Calculated properties

According to B3LYP-D4/C-PCM, the first transition state in the aqueous cleavage of the Si-Si bond of Si(OH)3-Si(SiH3)(GeH3)2 (a cluster model of SiGe) by F⁻ (3 further explicit waters, etchant at 1 mol/L, associative path; at this point: Si-F forms) has a Si-Si distance (bond to the leaving group) of 2.337 Å, a magnitude of the imaginary frequency of 138 cm-1, a Si-F distance (forming bond) of 2.230 Å and an angle between the forming bond and the bond to the leaving group of 80 degrees. According to CCSD(T)//ωB97X-D3(BJ), the gas-phase dissociative ionization e⁻ + SiBr(NMe2) → SiBr + NMe2⁺ (rearranged) + 2 e⁻ (remark: not checked against measurements) has a thermochemical threshold energy at 0 K of 9.77 eV. According to transition-state theory with Eckart tunneling on ωB97M-V//ωB97X-D3(BJ), the gas-phase formation of InH2F and SiH3F from InHF2 and SiH4 via ligand exchange (remark: not checked against measurements; overstated, as the saddle lies below the reactants) has a log10 of the rate constant in cm³ molecule⁻¹ s⁻¹ (100 °C, high-pressure limit) of -13.6, a log10 of the rate constant in cm³ molecule⁻¹ s⁻¹ (200 °C, high-pressure limit) of -13.5, a log10 of the rate constant in cm³ molecule⁻¹ s⁻¹ (300 °C, high-pressure limit) of -13.3 and a log10 of the rate constant in cm³ molecule⁻¹ s⁻¹ (400 °C, high-pressure limit) of -13.2. At the ωB97M-V/SMD//B3LYP-D4 with no outer waters and a literature proton hydration energy level, the ionization equilibrium [Sn(NO3)(H2O)3]⁺ ⇌ H⁺ + [Sn(NO3)(OH)(H2O)] + H2O in aqueous media (ligand, in any protonation state: nitrate) (remark: this method missed its lab check; the method's mean absolute error on like measurements is 4.1 log units) shows a pKa at 25 °C of -1.6 and a standard Gibbs energy of reaction at 25 °C of -9.0 kJ/mol. At the ωB97X-D3(BJ) level, the encounter complex for gas-phase conversion of TiH2Br2 and AlH3 into TiH3Br and AlH2Br by ligand exchange (S = 0) shows an entropy at 298 K and 1 bar relative to the separated reactants of -145.6 J/(mol K), a Ti-Al distance (additional bond between the two reactants) of 2.72 Å, a Ti-Al Mayer bond order (additional bond between the two reactants) of 0.47, a H-Al distance (additional bond between the two reactants) of 1.72 Å, a H-Al Mayer bond order (additional bond between the two reactants) of 0.47 and a total Hirshfeld charge on the first reactant's atoms of -0.03 e. At the RPBE//rev-vdW-DF2 level, the reaction Ni(Me-amd)2* → Ni(Me-amd)* + Me-amd* on Ni/Si-terminated NiSi(111) precovered with 7.8 Ni per nm² (1.54 nm² cell, Me-amd: N,N'-dimethylacetamidinate) (remark: the saddle has no imaginary mode on a rigid slab) shows an energy of the transition state relative to the gas-phase reactant of -1.57 eV and an energy of the transition state less that on the clean surface, both relative to the gas of 0.63 eV. According to DD-PBE0 on HSE06 geometries, a N monovacancy adjacent to a Zr atom occupying an Al lattice site in 2H-aluminum nitride (charge 0, spin 1, about Cs symmetry, nucleus: N with 4 Al at 1.90 to 1.94 Å and 1 Zr at 2.86 Å, 2.86 Å from the atom with the most spin) has an isotropic ¹⁴N hyperfine coupling a of 8.52 MHz, an axial ¹⁴N hyperfine coupling b (A∥ = a + 2b) of 0.90 MHz, a quadrupole coupling eQVzz/h of ¹⁴N of 0.67 MHz and a net spin on the atom (in its Voronoi cell) of 0.055 electrons. According to DFT (r2SCAN), a Hf atom (bonded to 1 H at 1.99 Å and 6 O at 2.04 to 2.39 Å; bonded to the added H; 2.7 Å into the orthorhombic Hf0.5Zr0.5O2 from the electrode's outer plane that the polarization points towards) at H on O's site (1.9 Å into the orthorhombic Hf0.5Zr0.5O2 from the electrode's outer plane that the polarization points towards) in a stack of o-Hf0.5Zr0.5O2 layer with TiN(111) contacts on both sides and a surplus of 5.6 O atoms per nm² (remark: one small model of the interface; the oxide has a head-to-head domain wall) has a Bader charge of Hf (ground state) of 2.19 e and a gain of electrons on the atom with a core hole (in the bands within about 1 eV of the Fermi level) of 0.57. At the r2SCAN+rVV10 level, wurtzite GaN co-doped with Mg (8.33% of cation sites) and Si (8.33% of cation sites) ((0001) layer biaxially strained by 0%, one Ga40Mg4Si4N48 quasirandom cell, no configurational averaging) shows a mean Bader charge of Ga of 1.67 e. At the DFT (r2SCAN) level, H at an interstitial site adjacent to a Mo atom occupying a W lattice site in 2H-tungsten disulphide in P63/mmc, #194 (2H polytype, at the measured lattice, charge -1, atom: S with 1 H at 1.45 Å, 2 W at 2.42 to 2.43 Å and 1 Mo at 2.73 Å, 1.4 Å from the defect) shows a Bader charge of S (ground state) of -0.48 e and a change in the Bader charge of S (from the perfect crystal) of 0.20 e. According to harmonic transition-state theory on rev-vdW-DF2, the elementary step MoO(acac)* → O* + Mo(acac)* over Mo(110) (acac: acetylacetonate) (remark: this method missed its lab check on barriers) has a log10 of the forward rate constant in s⁻¹ (200 °C) of 3.1, a log10 of the forward rate constant in s⁻¹ (300 °C) of 4.9, a log10 of the forward rate constant in s⁻¹ (400 °C) of 6.1 and a log10 of the backward rate constant in s⁻¹ (300 °C, per site at unit coverages) of 6.9. According to PBEsol on HSE06 geometries, Na on Mg's site next to interstitial H in MgO in Fm-3m (charge -1, spin 1/2, about C3v symmetry, nucleus: Mg with 6 O at 1.98 to 2.12 Å, 3.53 Å from the atom with the most spin, mean of 3 alike) (remark: this charge is never the stable one) has a quadrupole coupling eQVzz/h of ²⁵Mg of -6.84 MHz and a net spin on the atom (in its Voronoi cell) of 0.004 electrons. At the PBEsol ΔSCF on r2SCAN+rVV10 geometries level, a Cl atom (bonded to 3 Pt of the surface; one of 2 alike) of reacted Cl2 (split into 2 × Cl (on Pt)) on pristine Pt(111) (at a coverage of 0.94/nm²) (remark: not checked against measurements; other products may be lower) shows a core-level Cl 2p3/2 binding-energy shift (relative to Cl bonded to Cl in gaseous Cl2, after adding the adsorbate-free surface's work function) of -3.55 eV. At the r2SCAN+rVV10 level, the reaction La-O + NH3 → La-NH2 + H-O of one molecule with one La-O bond in amorphous-phase La2O3 (site: 2.36 Å La–O bond (typical), attacked La CN 6 (O), leaving O with 4 La neighbours at 100°, 120° and 133° to the bond, end point of the reaction) (remark: a learned potential made the glass; other bonds change too; the attacked bond doesn't fully break) shows a distance from the attacked La to the leaving O of 2.70 Å, a distance from the attacked La to the molecule's N of 2.67 Å, a distance from the molecule's N to the transferred H of 3.01 Å and a distance from the leaving O to the transferred H of 1.00 Å. According to optB88-vdW on rev-vdW-DF2 geometries, an ordered monolayer of the thiol C12H26S (R-SH → RS* + ½ H2, R = dodecyl) on bare ZrN(100) (3.18 molecules per nm², 1 per cell) (remark: not checked against measurements) has a reaction energy per molecule (from the uncoated surface and the gas, negative if favourable) of -3.31 eV. At the r2SCAN with semicore states level, an O atom (bonded to 1 In and 3 Zn at 1.96 to 2.03 Å) in amorphous In-Zn mixed oxide with a molar In-to-Zn ratio of 5:1 (quenched, defect-free, sample ID 6) (remark: such values missed their lab check; a learned potential made the glass) shows a quadrupole coupling C_Q of ¹⁷O of 2.81 MHz. According to HSE06 on r2SCAN geometries, an In atom (with a share of the trapped electrons; neighbours O at 2.07, 2.16, 2.33 and 2.63 Å; nearest metal In at 2.94 Å; 2.13 Å from the defect) at interstitial H (charge -1; as a hydroxyl; nearest metals In at 2.1 Å, In at 2.4 Å, In at 2.4 Å, In at 2.7 Å and In at 2.8 Å) in amorphous In-Ga oxide (In:Ga = 2:1) (remark: such values missed their lab check, which had only other elements; a learned potential made the glass; the structure isn't a minimum in HSE06; it may ionize in a larger cell; metals trap two of the electrons, and in HSE06 such forms are almost never as stable as charge +1; the sign means little, as η is near 1) has a quadrupole coupling C_Q of ¹¹⁵In of 325 MHz and a field-gradient asymmetry η of 0.90. According to DFT (r2SCAN), a Ga atom (bonded to 4 O; 3.02 Å from the defect) at interstitial H (charge +1; as a hydroxyl; nearest metals Ga at 2.4 Å, Ga at 2.4 Å, Ga at 2.8 Å, Ga at 3.0 Å and Ga at 3.1 Å) in amorphous Ga-Zn mixed oxide with a molar Ga-to-Zn ratio of 5:1 (remark: not checked against measurements; a learned potential made the glass; without the cell's charged background, about 0.2 eV higher per unit of positive charge; with the core hole its sign may differ) has an initial-state Ga 1s binding-energy shift (relative to its element's mean in the defect-free film) of -0.25 eV and an initial-state Ga 1s binding-energy shift (relative to the same atom without the defect) of 0.15 eV. According to binary-encounter-Bethe (BEB) theory on G0W0 levels//ωB97X-D3(BJ), gaseous Hf(NMe2)2 (name: bis(dimethylamido)hafnium) (remark: not checked against measurements) has a total electron-impact ionization cross section at 8 eV of 1.40 Å², a total electron-impact ionization cross section at 10 eV of 2.98 Å², a total electron-impact ionization cross section at 12 eV of 4.58 Å², a total electron-impact ionization cross section at 15 eV of 7.14 Å², a total electron-impact ionization cross section at 20 eV of 12.1 Å² and a total electron-impact ionization cross section at 30 eV of 18.6 Å². According to r2SCAN+rVV10, the band of the symmetric B-H stretch of BH2 bonded to two Ge (one mode per cell) at the reacting site after the step BH3(g) → BH2* + H* (at the two atoms of one dimer (bare Ge and bare Ge)) on germanium (001) (clean, 2x1 reconstruction) (2.6 nm² supercell) (remark: other bonds also changed, which the equation doesn't show; the product may have lower forms) has a mean length of the stretching bonds of 1.201 Å and a Cartesian force constant between the bond's two atoms (along the bond) of 20.7 eV/Å². According to hybrid DFT (HSE06), V_Si near the interface of HfO2-capped SiO2 on Si(110) (in Si, 6.5 Å from interface 1 (upper Si(110) face in contact with SiO2), site coordinated by 4 Si) (remark: one site in one model) has a net spin moment (charge state +1) of 1 μB, a shortest distance across the vacancy, Si-Si (charge state +1) of 2.72 Å and a largest Hirshfeld spin of one atom, on Si (charge state +1) of 0.43 μB. According to binary-encounter-Bethe (BEB) theory on G0W0 levels//ωB97X-D3(BJ), gaseous BiO (name: bismuth monoxide) (remark: not checked against measurements) has an electron energy at the peak of the ionization cross section of 64 eV. At the G0W0@ωB97X-D3(BJ)//ωB97X-D3(BJ) level, gaseous CdF (name: cadmium monofluoride) (remark: not checked against measurements) shows a binding energy of occupied level 1 (counted from the highest, with levels of like energy grouped) of 8.9 eV, a binding energy of occupied level 2 (counted from the highest, with levels of like energy grouped) of 12.2 eV, a binding energy of occupied level 3 (counted from the highest, with levels of like energy grouped) of 12.2 eV, a binding energy of occupied level 4 (counted from the highest, with levels of like energy grouped) of 13.0 eV, a binding energy of occupied level 5 (counted from the highest, with levels of like energy grouped) of 18.8 eV and a binding energy of occupied level 6 (counted from the highest, with levels of like energy grouped) of 19.0 eV. At the r2SCAN-D4/SMD//B3LYP-D4 level, the aqueous-phase oxidation of Ge(OH)F2-SiH3 (a model cluster for SiGe) with H2O2 at the Ge-Si bond (with 3 extra water molecules treated explicitly, 1 mol L⁻¹ etchant, oxidation via a multistep mechanism) (remark: this method missed its lab check) shows a Gibbs energy of the fourth intermediate relative to the separated reactants (with the bond broken and nothing in its place, 25 °C) of -43.0 kJ/mol, a Gibbs energy of the fifth transition state relative to the separated reactants (Ge-O forms, O-O breaks and 3 H transfers, 25 °C) of -14.5 kJ/mol and a Gibbs energy of the product complex relative to the separated reactants (25 °C) of -434.2 kJ/mol. At the optB88-vdW//rev-vdW-DF2 level, the reaction SiBr* + H* → HBr* + Si* on Si-terminated ZrSi2(021) (axes c < a < b) (remark: not checked against measurements) shows a reaction energy (each species adsorbed separately) of 1.51 eV. According to r2SCAN on HSE06 geometries, a N atom occupying an O lattice site adjacent to a N atom occupying an O lattice site in HfZrO4 (HZO) in Pc, #7 (polar orthorhombic phase, Hf and Zr in alternate (001) planes, charge +1, spin 1/2, on the O site with 1 Hf and 2 Zr at a mean 2.11 Å and the O site with 1 Hf and 2 Zr at a mean 2.11 Å, about C1 symmetry, nucleus: Zr with 6 O at 2.11 to 2.34 Å and 1 N at 2.19 Å, 3.03 Å from the atom with the most spin) has a quadrupole coupling eQVzz/h of ⁹¹Zr of 22.8 MHz and a net spin on the atom (in its Voronoi cell) of 0.040 electrons. At the DFT (r2SCAN) level, an In atom (bonded to 5 O; to 6 O without the defect; 2.71 Å from the defect) at an O vacancy (charge 0; the missing O was bonded to 4 In; nearest metals In at 1.9 Å, In at 2.2 Å, In at 2.3 Å, In at 2.7 Å and In at 3.9 Å) in amorphous InGaZnO_x (In/Ga/Zn molar ratio 4/1/1) (remark: such values missed their lab check, which had only other elements; a learned potential made the glass) shows a quadrupole coupling C_Q of ¹¹⁵In of -180 MHz and a field-gradient asymmetry η of 0.47. At the rev-vdW-DF2 level, BH3 on the (0001) face of ruthenium precovered by N,N′-dimethylacetamidinate at 3.1 per nm² (1.59 nm² cell, Me-amd: N,N'-dimethylacetamidinate) shows a net Bader charge on the adsorbate of -0.36 e, a work function change on adsorption of 0.03 eV and a highest harmonic wavenumber of the adsorbate of 2363 cm-1. According to r2SCAN molecular dynamics, one impact of a neutral 50 eV Xe atom on fluorinated monoclinic HfO2(-111), with 18.3 F per nm² (incident along the normal, aimed at a point 0.1 Å from the highest Hf atom, on a line that passes 0.54 Å from F 1.8 Å above the top and 0.10 Å from Hf at the top, slab at 0 K, at the moment of the greatest force on the projectile) (remark: one trajectory, not a mean) has a force on the projectile of 44.7 eV/Å, a distance from the projectile to the nearest Hf atom of 1.94 Å, a depth of the projectile (below the host's highest atom, negative above it) of -1.57 Å and a kinetic energy of the projectile of 6.12 eV. According to HSE06//r2SCAN+rVV10, a single F adatom on monolayer 1T-PtSe2 (remark: the same calculation in r2SCAN+rVV10 missed its lab check on barriers; may depend on the cell and k-mesh) has a hopping diffusion barrier in the easiest direction of 0.612 eV. At the rev-vdW-DF2 level, CH3CH2O/Rh(111) precovered with hfac at a density of 1.3 nm⁻² (1.57 nm² cell, hfac: hexafluoroacetylacetonate) shows a net Bader charge on the adsorbate of -0.33 e, a work function change on adsorption of -0.33 eV and a highest harmonic wavenumber of the adsorbate of 3012 cm-1. At the HSE06 ΔSCF on r2SCAN+rVV10 geometries level, a C atom (in C6H18HfN3; bonded to 3 H and N; one of 6 alike) of the adsorbed product of the step O-H* + Hf(NMe2)4 → O-Hf(NMe2)3* + HNMe2 on hydroxylated m-ZrO2(001) slab with 7.5 bridge-bonded OH per nm² of surface (at a coverage of 0.93/nm²) (remark: its lab check passed, but had no case like this; the product may have lower forms) shows a core-level C 1s binding energy (from the vacuum level of the adsorbate-free surface, calibrated to one measured line) of 290.35 eV.